Calculated properties

Al₈SbAs₇ (space group F-43m), argon at an interstitial site, chemically ordered alloy
functional: DD-RSH-CAM
Ar–Al nearest-neighbour bond length for charge 0: 2.61 angstrom